Simulation summary

* W$_{4}$O$_{6}$I$_{5}$Br$_{3}$ [P1, no. 1]: r²SCAN+rVV10 formation energy referenced to the C2/m phases of W$_{2}$O$_{3}$I$_{4}$ and W$_{2}$O$_{3}$Br$_{4}$ -4.095 meV atom⁻¹